DFT results

YAs3O9 in Cc, holes; HSE06 + spin-orbit coupling (remark: The holes are so heavy that they may hop rather than move in bands, which the calculation assumes); thermopower at room temperature for a doping level of 1e+18 cm⁻³ 712 μV/K; thermopower at room temperature for a doping level of 1e+19 cm⁻³ 514 μV/K; thermopower at room temperature for a doping level of 1e+20 cm⁻³ 316 μV/K; thermopower at room temperature for a doping level of 1e+21 cm⁻³ 122 μV/K